First-principles data

At the RPBE//rev-vdW-DF2 level, the Langmuir–Hinshelwood step acac(a) + HCOOH(a) → Hacac(a) + HCOO(a) over Cu(111) (Hacac: acetylacetone (enol), acac: acetylacetonate) (remark: no saddle, as the path falls straight to the products) shows an energy of the highest point on the proposed path relative to the reactants adsorbed separately of 0.68 eV.